Task: estimate the r2SCAN result for the Σ11 (441)/(-2-25)[1-10] asymmetric tilt grain boundary in fcc Rh (remark: this method missed its lab check; a lower structure may exist; may depend on the cell's size).
Answer: excess energy of the grain boundary per unit area 1.183 J m-2 and area-normalised excess volume 0.22 angstrom